| Crystal | Method | N(E) within ~0.2 eV of E<sub>F</sub> [states/eV per atom] | avg. Fermi velocity v<sub>F</sub> [10⁵ m/s] |
|---|---|---|---|
| alpha-CTa<sub>2</sub> | r2SCAN | 0.222 | 5.122 |